1. low-density amorphous structure of InGaZnO4 at 4.75 grams per cubic centimetre, O atom (bonded to 2 Ga and 1 Zn; 2.79 Å from the defect) at an O vacancy holding one H (charge +1; as H on metal; the missing O was bonded to 2 In and 1 Ga; nearest metals Ga at 1.7 Å, In at 2.0 Å, In at 2.4 Å, Ga at 3.3 Å and Zn at 3.8 Å): HSE06 on r2SCAN geometries (remark: such values missed their lab check; a learned potential made the glass) ¹⁷O NMR quadrupolar coupling parameter C_Q 5.59 MHz